* orthorhombic Ag₂SrGeS₄ (Pmn2₁), +3% (100) biaxial strain: DFT-PBEsol volume 24.1 Å³ per atom